{"formula": "La12Co5Rh", "sg": "C2/m, #12", "xc": "r²SCAN+rVV10", "worst-axis resistivity scaling figure of merit ρ0 × λ [×10⁻¹⁶ Ω m²]": 31.9, "spin polarization of the current [%]": -5}
{"formula": "Mg3RhPd2In3", "sg": "P-62m, #189", "xc": "DFT (r2SCAN)", "remark": "metallic, and in good metals electrons carry most of the heat", "Pugh's ratio B/G": 3.06, "longitudinal elastic wave velocity (vl) [km/s]": 4.15, "transverse speed of sound [km/s]": 1.98, "average sound speed v_avg [km/s]": 2.23, "Debye temperature θD [K]": 251, "theoretical minimum κL [W m-1 K-1]": 0.65}
{"formula": "C4H7O2N", "sg": "P21", "xc": "r²SCAN+rVV10", "elastic tensor component C11 [GPa]": 18.7, "elastic tensor component C12 [GPa]": 9.9, "elastic tensor component C13 [GPa]": 23.6, "elastic tensor component C22 [GPa]": 12.9, "elastic tensor component C23 [GPa]": 12.8, "elastic tensor component C33 [GPa]": 60.3}
{"formula": "Sc2GaTe", "sg": "Cmcm", "xc": "DFT (r2SCAN)", "cell volume per atom [Å³ per atom]": 23}
{"formula": "Y3Sc", "sg": "Pmm2", "xc": "DFT (r2SCAN)", "Y 4d PDOS at EF (states/eV/Y atom)": 0.78, "Sc 3d PDOS at EF (states/eV/Sc atom)": 0.78}
{"formula": "La4NBrCl4", "sg": "C2/m, #12", "xc": "r²SCAN+rVV10", "interband ε2 at 3 eV": 2.1, "interband ε2 at 5 eV": 1.7}
{"formula": "PdCuGa2", "sg": "P4/mmm, #123", "xc": "DFT (r2SCAN)", "ΔHf [eV per atom]": -0.3}
{"formula": "Na2PtSe2", "sg": "Cmc21", "xc": "DFT (r2SCAN)", "hole effective mass along the a axis [m0]": 1.1, "hole mass parallel to the c-axis [m0]": 1.4, "b-axis hole effective mass [m0]": 3.9}
{"formula": "MnFe3Si4", "sg": "R3, #146", "xc": "DFT (r2SCAN)", "worst-axis resistivity scaling figure of merit ρ0 × λ [×10⁻¹⁶ Ω m²]": 34.2, "spin polarization of the current [%]": -16}
{"formula": "PdCu2Ga8", "sg": "C2/m, #12", "xc": "DFT (r2SCAN)", "average Bader volume of Pd [Å3]": 19.6, "average Bader volume of Cu [Å3]": 14.4, "average Bader volume of Ga [Å3]": 16.2}
{"formula": "CaAl2Si2", "sg": "P-3m1", "xc": "DFT (r2SCAN)", "ΔHf [eV per atom]": -0.4}
{"formula": "InSbO4", "sg": "P2_1/c, #14", "xc": "DFT (r2SCAN)", "ΔHf [eV per atom]": -1.7}
{"formula": "Rb2HfBr2Cl4", "sg": "I4/mmm", "xc": "r²SCAN+rVV10", "EFG Vzz (Cl) [×10²¹ V/m²]": 4.54, "Cl quadrupolar asymmetry parameter ηQ": 0.07, "Cl NQCC (absolute value) [MHz]": 8.96, "highest NQR transition frequency for Cl [MHz]": 4.48}
{"formula": "Zr6MoAu", "sg": "I4/mmm, #139", "xc": "DFT (r2SCAN)", "EFG Vzz (Mo) [×10²¹ V/m²]": -8.08, "Mo quadrupolar asymmetry parameter ηQ": 0.00, "Mo NQCC (absolute value) [MHz]": 4.30, "highest NQR transition frequency for Mo [MHz]": 1.29}
{"formula": "Fe4GaAl3", "sg": "Pmmm, #47", "xc": "DFT (r2SCAN)", "Fe 3d PDOS at EF (states/eV/Fe atom)": 0.33, "Ga 4s PDOS at EF (states/eV/Ga atom)": 0.006, "Ga 4p PDOS at EF (states/eV/Ga atom)": 0.083, "Al 3p PDOS at EF (states/eV/Al atom)": 0.073}
{"formula": "NiPt3", "sg": "I4/mmm, #139", "xc": "DFT (r2SCAN)", "average Bader volume of Ni [Å3]": 10.0, "average Bader volume of Pt [Å3]": 15.8}
{"formula": "Ba3CuSb2O9", "sg": "C2/m, #12", "xc": "DFT (r2SCAN)", "net magnetic moment μ [Bohr magnetons per atom]": 0.0}
{"formula": "Mn4B2S6O25", "sg": "P-3, #147", "xc": "r²SCAN+U", "net magnetic moment μ [Bohr magnetons per atom]": 0.0}
{"formula": "Sr2Eu2Bi2O", "sg": "I4/mmm", "xc": "r²SCAN+rVV10", "EFG Vzz (O) [×10²¹ V/m²]": 3.64, "O quadrupolar asymmetry parameter ηQ": 0.00, "O NQCC (absolute value) [MHz]": 2.26, "highest NQR transition frequency for O [MHz]": 0.677}
{"formula": "C13H16N2O6S", "sg": "P1", "xc": "r²SCAN+rVV10", "E_hull [meV/atom]": 300, "E_coh [eV per atom]": 4.68, "crystallographic density Dx [g/cm^3]": 1.59}
{"formula": "Co2As", "sg": "P-62m, #189", "xc": "DFT (r2SCAN)", "reflectivity at 450 nm [%]": 52, "reflectivity at 550 nm [%]": 54, "reflectivity at 633 nm [%]": 54, "reflectivity at 650 nm [%]": 54}
{"formula": "Zr4InGe7", "sg": "I-4m2, #119", "xc": "DFT (r2SCAN)", "number of 4d electrons per zirconium atom in filled states": 3.2, "barycentre of the filled part of the Zr 4d band referenced to the Fermi energy [eV]": -2.52, "number of 5s electrons per indium atom in filled states": 1.0, "barycentre of the filled part of the In 5s band referenced to the Fermi energy [eV]": -6.13, "number of 5p electrons per indium atom in filled states": 2.0, "barycentre of the filled part of the In 5p band referenced to the Fermi energy [eV]": -4.15}
{"formula": "Ag3TeSe", "sg": "R-3m, #166", "xc": "r²SCAN+rVV10", "real part of the dielectric function at 633 nm": 6.1, "imaginary relative permittivity (2nk) at 633 nm": 3.4}
{"formula": "Ga", "sg": "Cmcm", "xc": "DFT (r2SCAN)", "elastic tensor component C11 [GPa]": 99.4, "elastic tensor component C12 [GPa]": 46.8, "elastic tensor component C13 [GPa]": 44.8, "elastic tensor component C22 [GPa]": 102, "elastic tensor component C23 [GPa]": 48.3, "elastic tensor component C33 [GPa]": 81.0}